First-principles data

triply charged cation [HfCl(H<sub>2</sub>O)<sub>7</sub>]³⁺ in water, snub disphenoid, spin singlet by B3LYP-D4/C-PCM with 12 explicit outer waters -> mean bond length from Hf to Cl 2.554 Å, mean bond length from Hf to water 2.241 Å, number of hydrogen bonds donated to the outer waters 12, number of hydrogen bonds accepted from the outer waters 1
aqueous [HfCl(OH)<sub>2</sub>(H<sub>2</sub>O)<sub>4</sub>]⁺ ion, pentagonal bipyramidal, S = 0 by B3LYP-D4/C-PCM with 12 explicit outer waters -> mean bond length from Hf to Cl 2.541 Å, mean bond length from Hf to hydroxide 2.053 Å, mean bond length from Hf to water 2.259 Å, number of hydrogen bonds donated to the outer waters 10, number of hydrogen bonds accepted from the outer waters 3